Q: What does DFT (r2SCAN) give for La6Cu5Sb8 (space group P2221)?
A: The calculated Eg is 0.00 eV.

Task: estimate the GW (G0W0 from r2SCAN) result for GeMg₁₂Se₁₆Zn₃ (space group I-43m) (start: r²SCAN).
Answer: calculated Eg 2.89 eV

Task: estimate the hybrid DFT (HSE06) result for Al₄Cu₆Se₁₆Zn₇ (space group P1).
Answer: calculated Eg 1.77 eV

Task: estimate the hybrid DFT (HSE06) result for K7Sc2In7O16 (space group R3m).
Answer: calculated Eg 2.82 eV